First-principles data

Compound; Space group; Functional; Net moment [μB per atom]
tetragonal BaMoS4; I41/a, #88; r²SCAN; 0.00
rhombohedral AuBe2CrO4; R-3m, #166; r²SCAN+U; 0.00
tetragonal AsCsP2Zn4; P4/mmm, #123; r²SCAN; 0.00
orthorhombic LuRhS3; Pnma, #62; r²SCAN; 0.00
Sc2RhAl3; P63/mmc; r²SCAN; 0.05
orthorhombic VO(OH) (vanadium(III) oxyhydroxide); P212121, #19; r²SCAN+rVV10; 0.50
Bi2Sn5Te4Se4; P-3m1; r²SCAN+rVV10; 0.00
orthorhombic Cs2O3Pb; Cmcm, #63; r²SCAN+rVV10; 0.00